Calculated properties

bare β-Ga2O3(010), surface Ga atom (bonded to 3 O, and to Cl of the adsorbate; level with the adsorbate-free surface's top heavy atom; one of 3 alike) beside reacted SiH2Cl2 (split into SiH2 (on O) and 2 × Cl (on Ga)), coverage 0.73 per nm² | r²SCAN ΔSCF on r²SCAN+rVV10 geometries (remark: its lab check passed, but had no case like this; the surface is metastable, as it has a lower form; other products may be lower) | core-level Ga 2p3/2 binding-energy shift (relative to the substrate's own line) 0.68 eV | initial-state part of the Ga 2p3/2 shift (relative to the substrate's own line) 0.67 eV | final-state (screening) part of the Ga 2p3/2 shift (relative to the substrate's own line) 0.01 eV